{"compound": "Ti on S's site in free-standing monolayer 1T-HfS2", "method": "rev-vdW-DF2", "remark": "a further charge may be stable", "stable charge state at midgap Fermi level [e]": 1}
{"compound": "an adatom of Zr on free-standing monolayer 2H-MoTe2", "method": "r²SCAN+rVV10", "stable charge state at midgap Fermi level [e]": 1}
{"compound": "NO_Se in free-standing monolayer 1T-PtSe2", "method": "r²SCAN+rVV10", "stable charge state at midgap Fermi level [e]": 0.00}
{"compound": "free-standing 2H-WS2 monolayer with an adsorbed Ga atom", "method": "rev-vdW-DF2", "stable charge state at midgap Fermi level [e]": 1}
{"compound": "CH substituting for S in freestanding single-layer GaS", "method": "HSE06", "stable charge state at midgap Fermi level [e]": -1, "highest stable charge state [e]": 1, "lower limit of the stable charge-state range [e]": -1}
{"compound": "Y on B's site in free-standing monolayer h-BN", "method": "rev-vdW-DF2", "stable charge state at midgap Fermi level [e]": 0.00}
{"compound": "tetragonal ordered AlSb0.5As0.5", "space_group": "#115", "system": "Au dopant on an Al site (Au_Al), chemically ordered alloy, elemental reservoirs (Δμ_i = 0 for all species)", "method": "HSE06", "remark": "not checked against measurements", "most stable charge state with the Fermi level at midgap [e]": 0.00, "charge-state -1 formation energy (E_F at the VB maximum) [eV]": 2.64, "charge-state -2 formation energy (E_F at the VB maximum) [eV]": 3.74}
{"compound": "OH on S's site in free-standing monolayer PdS2 (pentagonal)", "method": "rev-vdW-DF2", "stable charge state at midgap Fermi level [e]": 0.00}
{"compound": "vanadium on W's site in free-standing monolayer WSi2N4", "method": "r²SCAN+rVV10", "stable charge state at midgap Fermi level [e]": -1}
{"compound": "Pt_S defect in a free-standing 1T-SnS2 monolayer", "method": "dielectric-dependent range-separated hybrid r²SCAN", "remark": "a further charge may be stable; a charge is only barely stable", "stable charge state at midgap Fermi level [e]": 0.00, "highest stable charge state [e]": 2, "lower limit of the stable charge-state range [e]": -1}
{"compound": "free-standing phosphorene monolayer with Al at one P site", "method": "rev-vdW-DF2", "stable charge state at midgap Fermi level [e]": 0.00}
{"compound": "paired Hf_W and O_Se substitutionals at adjacent sites in free-standing monolayer 2H-WSe2", "method": "rev-vdW-DF2", "stable charge state at midgap Fermi level [e]": -1}